Computed values

With r2SCAN meta-GGA, we obtain for zavaritskite (BiOF) (P4/nmm) a ρ of 9.30 g cm⁻³, an energy relative to the most stable decomposition products of -24 meV per atom and a cohesive energy per atom of 3.92 eV atom⁻¹. When BiOF (P4/nmm) is measured, the density is 9 g/cm³ (zavaritskite, measured specific gravity).
With r2SCAN meta-GGA, we obtain for Fe₅Co₇Si₄ (P4̄3m) a ρ of 7.65 g cm⁻³, an energy relative to the most stable decomposition products of -1 meV per atom, a cohesive energy per atom of 5.10 eV atom⁻¹ and a D(E_F) of 0.17 per eV per atom.
Calculations on Fe₃Ge₂O₈ (Cmce) with r2SCAN+U yield a ρ of 5.16 g cm⁻³ and an energy relative to the most stable decomposition products of 41 meV per atom.
With r2SCAN meta-GGA, we obtain for TiTa7 (R-3m) a ρ of 15.20 g cm⁻³, an energy relative to the most stable decomposition products of 36 meV per atom, a cohesive energy per atom of 7.52 eV atom⁻¹ and a D(E_F) of 1.37 per eV per atom.
With vdW-DF-cx, we obtain for GaSe₂ (Pnnm) a ρ of 5.06 g cm⁻³ and an energy relative to the most stable decomposition products of 68 meV per atom.
With r2SCAN meta-GGA, we obtain for Ba₂Sr₂Ga₃Al₃O₁₂Te (P23) a ρ of 3.95 g cm⁻³, an energy relative to the most stable decomposition products of 32 meV per atom and a cohesive energy per atom of 5.55 eV atom⁻¹.
Calculations on CaGeSi₄ (P3̄m1) with GGA-PBEsol yield a ρ of 2.98 g cm⁻³, an energy relative to the most stable decomposition products of 36 meV per atom and a D(E_F) of 0.11 per eV per atom.
With r2SCAN meta-GGA, we obtain for CdAlGe₃Si₃AsSe (R3m) a ρ of 4.33 g cm⁻³ and a cohesive energy per atom of 3.79 eV atom⁻¹.
With r2SCAN+rVV10, we obtain for Pb₃Sn (Pm3̄m) a ρ of 10.34 g cm⁻³, an energy relative to the most stable decomposition products of 55 meV per atom, a cohesive energy per atom of 3.14 eV atom⁻¹ and a D(E_F) of 0.48 per eV per atom.
With r2SCAN meta-GGA, we obtain for triclinic tungstic oxide (P1̄) a ρ of 7.19 g cm⁻³, an energy relative to the most stable decomposition products of -49 meV per atom and a cohesive energy per atom of 6.44 eV atom⁻¹. As measured, it has a density of 7.16 g/cm³ (triclinic) and a cohesive energy of 6.3084 eV per atom (triclinic, 0 K).
Calculations on RbBaSnNbO6 (F-43m) with r2SCAN meta-GGA yield a ρ of 6.45 g cm⁻³, an energy relative to the most stable decomposition products of 16 meV per atom and a cohesive energy per atom of 5.54 eV atom⁻¹.
With r2SCAN meta-GGA, we obtain for Fe₂Pd (Cmcm) a ρ of 9.12 g cm⁻³, an energy relative to the most stable decomposition products of 58 meV per atom, a cohesive energy per atom of 4.51 eV atom⁻¹ and a D(E_F) of 0.68 per eV per atom.